Computed values

We ran PBE on Ir$_6$Pt (space group R$\bar{3}$m) (uniaxial [0001] strain of +0.5%) and found that its cell length a is 2.742 Å, its cell parameter along the c axis is 47.32 Å, its density is 21.80 g/cm^3, its average nearest-neighbor distance is 2.725 Å, its shortest Pt–neighbor distance in the first coordination shell is 2.742 Å and its d$_{max}$ from Pt to its first coordination shell is 2.810 Å.
We ran SevenNet-l3i5 (machine-learned potential) on Al$_2$GaO$_6$Sc (space group R3) and found that its elastic modulus C$_{44}$ is 85.11 GPa, its Poisson's ratio ν$_H$ in the Hill approximation is 0.294, its polycrystalline P-wave velocity is 8.546 km/s, its transverse acoustic velocity v$_T$ in polycrystalline form is 4.614 km/s and its Debye temperature from elastic wave velocities is 715.5 K.